Computed values

formula	symmetry	system	functional	remark	E_surf [J/m²]
Nb2Co2GaSb	I-42d	(110) surface, 6.1 Å film	PBEsol	-	2.37
orthorhombic Ni₃Cu₂Al₅	Cmmm	(100) surface plane, 8.1-Å-thick slab	PET-OMat-S (machine-learned potential)	-	1.29
rhombohedral FeNi₆	R3̄	(112̄0) surface plane, 9.8-Å-thick slab	r²SCAN+rVV10	doubtful: it includes the strain energy of another functional's geometry	2.97
Cu4Si	I4/m	(110) surface, 11.9 Å film	r2SCAN	-	1.73
NiCu2Si	I-4m2	(100) surface, 7.2 Å film	PBEsol	-	1.84
orthorhombic FeCoSi	Pnma	(010) surface plane, 7.4-Å-thick slab	PBEsol	-	2.41
tetragonal RhCoP	P4/nmm	(100) surface plane, 3.5-Å-thick slab	SevenNet-l3i5 (machine-learned potential)	-	1.70
monoclinic SrZnSn₂	P2₁/m	(010) surface plane, 13.5-Å-thick slab	HISS	doubtful: it includes the strain energy of another functional's geometry	0.59
monoclinic Hf₂NbVN₄	Cm	(010) surface plane, 7.8-Å-thick slab	r²SCAN+D3(BJ)	doubtful: it includes the strain energy of another functional's geometry	3.11
TaMoN	R3m	(11-20) surface, 4.4 Å film	PBEsol	-	2.86
MgHfNiZn	F-43m	(110) surface, 8.9 Å film	r2SCAN	-	1.60
monoclinic Hf₃WC₄	C2/m	(010) surface plane, 8.0-Å-thick slab	r2SCAN	-	3.32
tetragonal TiAu₂	I4/mmm	(101) surface plane, 12.7-Å-thick slab	HISS	doubtful: it includes the strain energy of another functional's geometry	1.97
tetragonal Pt₂Ni₃Al₅	P4/mmm	(110) surface plane, 6.3-Å-thick slab	optPBE-vdW	doubtful: it includes the strain energy of another functional's geometry	1.32
monoclinic La₂Mo₂C₃	C2/m	(010) surface plane, 5.1-Å-thick slab	PET-MAD-S 1.6 (machine-learned potential)	-	1.64
hexagonal ScNbC₂	P6₃/mmc	(112̄0) surface plane, 6.4-Å-thick slab	r2SCAN	-	2.73
monoclinic Pb₃CdSeTe₃	Cm	(010) surface plane, 6.6-Å-thick slab	PBEsol	-	0.45
hexagonal CsCoF₃	P6₃/mmc	(112̄0) surface plane, 9.3-Å-thick slab	HSE06	doubtful: the reference from which the result counts may be unsound	0.14
tetragonal LaNi₉In₂	P4/mbm	(100) surface plane, 12.3-Å-thick slab	r²SCAN+rVV10	-	2.10
hexagonal W₂MoCrN₄	P6̄m2	(112̄0) surface plane, 5.6-Å-thick slab	WC	doubtful: it includes the strain energy of another functional's geometry	2.61
tetragonal Cs₂OsO₂Cl₄	I4/mmm	(100) surface plane, 7.2-Å-thick slab	r²SCAN+rVV10	-	0.18
tetragonal CaIrFeGe₂	I4̄m2	(100) surface plane, 8.1-Å-thick slab	SOGGA	doubtful: it includes the strain energy of another functional's geometry	1.66
orthorhombic Co₅NiGa₆	Cmmm	(010) surface plane, 6.0-Å-thick slab	HSE06	doubtful: it includes the strain energy of another functional's geometry	1.03
rhombohedral ZrPd₄Al₃	R3̄m	(101̄0) surface plane, 3.8-Å-thick slab	EAM (force field)	-	1.58
rhombohedral Ca₄RhAu₃	R3̄m	(101̄0) surface plane, 4.3-Å-thick slab	HSE06	doubtful: it includes the strain energy of another functional's geometry	0.73
orthorhombic ordered Mg₀.₅Zn₀.₅S	Pnma	(010) surface plane, 7.3-Å-thick slab	r²SCAN+D3(BJ)-ATM	doubtful: it includes the strain energy of another functional's geometry	0.59
tetragonal Ti₃Co₂	P4/mmm	(110) surface plane, 6.2-Å-thick slab	r²SCAN+rVV10	doubtful: it includes the strain energy of another functional's geometry	2.40
monoclinic Nb₅In₂	C2/m	(001) surface plane, 14.7-Å-thick slab	HISS	doubtful: it includes the strain energy of another functional's geometry	2.35
tetragonal CoGaGe	P4/nmm	(001) surface plane, 10.9-Å-thick slab	HSE06	doubtful: it includes the strain energy of another functional's geometry	1.27
trigonal Mn₂PtNi₉	P3̄m1	(0001) surface plane, 18.4-Å-thick slab	r2SCAN	doubtful: it includes the strain energy of another functional's geometry	2.09
monoclinic V₉Ir	C2/m	(010) surface plane, 8.4-Å-thick slab	r2SCAN	-	2.83
tetragonal BaSrCa₂Sb₂O	I4mm	(100) surface plane, 4.8-Å-thick slab	PBEsol	-	0.73